DFT results

Zn substituted at the W position in non-crystalline W₂N, averaged over the different sites
functional: r²SCAN
remark: not checked against measurements; a learned potential made the glass
formation energy of the substitutional atom, bulk Zn and W references: 0.17 eV

β-Ga2O3 (C2/m), interstitial C, charge +2, C1 symmetry
functional: r²SCAN
mean C–O distance (defect C to 2 O neighbours): 1.286 Å
total magnetic moment (spin contribution): 0 μB

CuAu-ordered GaAlAs₂, substitutional Fe on the Ga site (Fe(Ga)), ordered compound, μi set to the pure elements
functional: r²SCAN with HSE06 band edges
remark: not checked against measurements
formation energy with the Fermi level at midgap: 1.62 eV
ground-state defect charge for EF − EV = Eg/2: -1 e

(100)-oriented silicon (2x1 reconstruction, each dimer atom passivated by one hydrogen atom), ordered monolayer of the alkene C14H12 (Si-H* + R-CH=CH2 → Si-CH2CH2R*, R = biphenyl-4-yl), 3.38 molecules per square nanometre, with 2 in the computational cell
functional: rev-vdW-DF2
remark: this kind of calculation missed its lab check; such changes were mostly too negative
Φ_coated − Φ_uncoated (step in E_vac at zero band bending): -0.57 eV

electron-induced heterolytic cleavage TaClBr₃ → TaClBr₂⁺ + Br⁻ in the gas phase
functional: ωB97M-V//ωB97X-D3(BJ)
remark: not checked against measurements
Eth (thermochemical, 0 K): 7.87 eV

tetragonal GeSi₃ (P4̄m2, tetragonal), substitutional Sr on the Si site (Sr(Si)), at the 2g position of the ordered alloy, a site surrounded by 2 Si and 2 Ge atoms at 2.38 Å on average, under growth where the defect forms most readily, with Sr and Si chemical potentials of -1.68 and 0 eV relative to their elemental values
functional: r²SCAN with HSE06 band edges
remark: not converged with the cell's size; not checked against measurements
formation energy at the VBM for charge state 0: 4.59 eV
formation energy at the VBM for charge state -1: 5.29 eV
formation energy at the VBM for charge state -2: 6.21 eV
formation energy with the Fermi level at midgap: 4.59 eV

SiO₂ (nitrided) on SiC (4H polytype, polar planes), model's 64 Si atoms bonded to four C in the 4H-SiC in a stack
functional: PBEsol on HSE06 geometries
remark: atoms' shifts narrowly missed their lab check; one small model of the interface; the frozen core made Si's shifts 12% too large in test molecules
mean initial-state Si 2p binding-energy shift (relative to the mean line inside the 4H-SiC): 0.00 eV
lowest initial-state Si 2p binding-energy shift (relative to the mean line inside the 4H-SiC): -0.86 eV
highest initial-state Si 2p binding-energy shift (relative to the mean line inside the 4H-SiC): 0.22 eV

isolated neutral Cl–Tl atom pair, different orbitals for different spins, lowest state found
functional: scalar-relativistic r²SCAN
spin-squared expectation value ⟨S²⟩ at 1.3 Å: 0.00
spin-squared expectation value ⟨S²⟩ at 1.4 Å: 0.00
spin-squared expectation value ⟨S²⟩ at 1.5 Å: 0.00
spin-squared expectation value ⟨S²⟩ at 1.6 Å: 0.00
spin-squared expectation value ⟨S²⟩ at 1.8 Å: 0.00
spin-squared expectation value ⟨S²⟩ at 2 Å: 0.00